crystal & space group & system & method & density of states N(E) averaged over approximately EF ± 0.2 eV [states/eV per atom] \\
\hline
(100) tetragonal ZrPS surface & P4/nmm & 5.3 Å thick layer & DFT (PBEsol) & 0.335 \\
(101) tetragonal AlNb4B surface & P4/mcc & 3.9 Å thick layer & vdW-DF2 & 0.844 \\
(100) tetragonal Al2Pt2Ba surface & P4/nmm & 11.1 Å thick layer & rev-vdW-DF2 & 0.525 \\
(010) monoclinic Sc3SiSe2 surface & C2/c & 5.7 Å thick layer & HSE06 hybrid DFT & 0.456 \\